Computed values

Q: What does r2SCAN+DMFT at 600 K with a fixed double counting give for ε-Mn4N?
A: The relative change in ρ at one-tenth of the assumed scattering rate is 0.00 %, the DMFT power factor in the paramagnetic state at 600 K is 0.0 μW/(cm K²) and the κ_e(600 K) from paramagnetic DMFT is 6.7 W/(m K).

Task: estimate the r2SCAN+DMFT at 600 K with a fixed double counting result for FeCoB2 (space group Pmn21) (double counting: fixed, bands: r2scan, kelvin: 600).
Answer: relative change in ρ at one-tenth of the assumed scattering rate 35 % and κ_e(600 K) from paramagnetic DMFT 9.1 W/(m K)

Task: estimate the r2SCAN+DMFT at 600 K result for KBa2CrNbReO9 (space group P3m1) (double counting: following, bands: r2scan, kelvin: 600).
Answer: relative change in ρ at one-tenth of the assumed scattering rate 45 % and κ_e(600 K) from paramagnetic DMFT 4.0 W/(m K)

Task: estimate the r2SCAN+DMFT at 600 K with a fixed double counting result for Mg2Fe3GeSi2N8 (space group P1).
Answer: relative change in ρ at one-tenth of the assumed scattering rate 29 % and κ_e(600 K) from paramagnetic DMFT 0.7 W/(m K)

Task: estimate the r2SCAN+DMFT at 600 K with a fixed double counting result for Zr2Co6B (space group Fm-3m).
Answer: relative change in ρ at one-tenth of the assumed scattering rate 79 %

Q: What does r2SCAN+DMFT at 600 K give for NiPdO2 (space group R-3m) (double counting: following, bands: r2scan, kelvin: 600)?
A: The relative change in ρ at one-tenth of the assumed scattering rate is 73 %.

Task: estimate the r2SCAN+DMFT at 600 K with a fixed double counting result for Fe3GaTe2 (space group P63/mmc) (double counting: fixed, bands: r2scan, kelvin: 600).
Answer: relative change in ρ at one-tenth of the assumed scattering rate 2 %, DMFT power factor in the paramagnetic state at 600 K 0.6 μW/(cm K²) and κ_e(600 K) from paramagnetic DMFT 4.9 W/(m K)

Task: estimate the r2SCAN+DMFT at 600 K with U = 6 eV result for NiPtO2 (space group R-3m) (u: 6.0, double counting: following, bands: r2scan, kelvin: 600).
Answer: relative change in ρ at one-tenth of the assumed scattering rate 84 %